Calculated properties

## Pb2CdAs2 [R-3m, No. 166]
r2SCAN+rVV10 results
theoretical density: 8.51 g/cm^3
decomposition energy (negative if stable): 57 meV/atom
cohesive energy of the solid: 2.81 eV/atom
electronic DOS g(E_F): 0.27 per eV per atom